Simulation summary

PBEsol run on tetragonal hafnium titanium oxide (Hf2TiO6) (I4/mmm) finished: enthalpy of formation = -3.4 eV/atom
LDA run on rhombohedral lanthanum yttrium aluminum oxide (La2YAlO6) (R-3) finished: enthalpy of formation = -3.8 eV/atom
PBE run on monoclinic B2 Ga1 N7 Sc4 (Cm) finished: enthalpy of formation = -1.0 eV/atom
r2SCAN run on Ba3ZrNb2O9 (Cmmm) finished: enthalpy of formation = -3.3 eV/atom
PBE run on cubic potassium tantalum bismuth oxide (K2TaBiO6) (Fm-3m) finished: enthalpy of formation = -1.9 eV/atom
PBE+D3 run on Ag2H (P-3m1) finished: enthalpy of formation = 0.2 eV/atom
rev-vdW-DF2 run on hexagonal B2 N1 Sb1 (P-6m2) finished: enthalpy of formation = 1.5 eV/atom
SevenNet-0 (machine-learned potential) run on trigonal strontium zirconium tin oxide (Sr3ZrSn2O9) (P-3m1) finished: enthalpy of formation = -2.6 eV/atom
r2SCAN run on TaNbO4 (Pmmm) finished: enthalpy of formation = -2.8 eV/atom
PBEsol run on tetragonal intermetallic Ti2TaW3Al10 (P4mm) (remark: doubtful: it includes the strain energy of another functional's geometry) finished: enthalpy of formation = -0.2 eV/atom
PET-OMat-S (machine-learned potential) run on monoclinic osmium iridium telluride (OsIrTe4) (P2/m) (remark: doubtful: it includes the strain energy of another functional's geometry) finished: enthalpy of formation = 0.0 eV/atom
revPBE run on B2 CaHg finished: enthalpy of formation = -0.6 eV/atom; vs experiment: formation enthalpy -114 kJ/mol, or -0.589 eV/atom (298 K, Knudsen effusion mass spectrometry)
PET-OMat-S (machine-learned potential) run on SnBeSe2 (R-3m) finished: enthalpy of formation = -0.3 eV/atom
TPSS run on orthorhombic C1 Ge2 Pb1 Si2 (Imm2) finished: enthalpy of formation = 0.4 eV/atom
rev-vdW-DF2 run on hexagonal As1 I1 Mo1 (P-6m2) finished: enthalpy of formation = 0.1 eV/atom
LDA run on cubic Al1 La1 O6 Pb1 Zr1 (F-43m) finished: enthalpy of formation = -3.2 eV/atom
PET-OMat-S (machine-learned potential) run on rhombohedral indium vanadium carbide (InVC2) (R3m) finished: enthalpy of formation = 0.6 eV/atom
r2SCAN+SOC run on tetragonal intermetallic Ti2AgIn (P4mm) (remark: doubtful: it includes the strain energy of another functional's geometry) finished: enthalpy of formation = 0.0 eV/atom
PBE run on trigonal intermetallic IrCuAl (P3m1) finished: enthalpy of formation = -0.2 eV/atom
PBE run on rhombohedral yttrium scandium gallium nitride (YSc2Ga2N5) (R3m) finished: enthalpy of formation = -1.0 eV/atom
PET-OMAD-S (machine-learned potential) run on rhombohedral lead silicide (PbSi7) (R3m) finished: enthalpy of formation = 0.2 eV/atom
PBE run on CaPbCrNbO6 (F-43m) finished: enthalpy of formation = -2.3 eV/atom
r2SCAN run on tetragonal intermetallic Ti2NbRu3 (P4/mmm) finished: enthalpy of formation = -0.7 eV/atom
LDA run on monoclinic As1 Ga6 Sb5 (Cm) (remark: doubtful: it includes the strain energy of another functional's geometry) finished: enthalpy of formation = -0.2 eV/atom
PBEsol run on trigonal B1 In1 P6 Sc4 (P3m1) finished: enthalpy of formation = -0.5 eV/atom
PBE+U run on orthorhombic Li1 O5 P1 V1 (Aem2) finished: enthalpy of formation = -2.6 eV/atom
r2SCAN+D3(BJ)-ATM run on monoclinic magnesium copper oxide (Mg5CuO6) (Cm) (remark: doubtful: it includes the strain energy of another functional's geometry) finished: enthalpy of formation = -2.6 eV/atom
PBEsol run on γ-tungsten trioxide finished: enthalpy of formation = -2.2 eV/atom; vs experiment: formation enthalpy -201.45 kcal/mol, or -2.1839 eV/atom (298 K, yellow form)
LDA run on tetragonal ordered Nb0.5Ta0.5C (P4/mmm) (remark: doubtful: it includes the strain energy of another functional's geometry) finished: enthalpy of formation = -0.7 eV/atom
PBE run on TaNb3P4 (Cc), Cc order with 50% unlike pairs finished: enthalpy of formation = -1.0 eV/atom
optB88-vdW run on ReB4 (Immm) (remark: doubtful: it includes the strain energy of another functional's geometry) finished: enthalpy of formation = 0.0 eV/atom
PBE run on orthorhombic gadolinium scandium antimonide (GdScSb4) (Amm2) finished: enthalpy of formation = -0.6 eV/atom